silicon, Se-Ga pair (SeSi–GaSi), charge 0, spin 1/2, about C3v symmetry, nucleus: Si with 4 Si at 2.35 to 2.36 Å, 3.72 Å from the atom with the most spin, mean of 6 alike by r²SCAN on HSE06 geometries (remark: probably depends on the cell's size; the isotropic part lacks core polarization) => isotropic ²⁹Si hyperfine coupling a -15.5 MHz, axial ²⁹Si hyperfine coupling b (A∥ = a + 2b) -0.82 MHz
4H-silicon carbide, P-Mg pair (PC–MgSi), 4H polytype, charge +2, spin 3/2, on the quasi-cubic site of C and the quasi-cubic site of Si, about C3v symmetry, nucleus: Si with 4 C at 1.85 to 1.88 Å, 1.85 Å from the atom with the most spin, mean of 6 alike by PBEsol on HSE06 geometries (remark: the isotropic part lacks core polarization) => isotropic ²⁹Si hyperfine coupling a 6.49 MHz, axial ²⁹Si hyperfine coupling b (A∥ = a + 2b) -0.24 MHz